First-principles data

CuO₂ [P4₂/mnm] was studied in SevenNet-0 (machine-learned potential) (remark: doubtful: it includes the strain energy of another functional's geometry), where its relative total energy (Cmcm phase taken as zero) equals -71.63 meV per atom.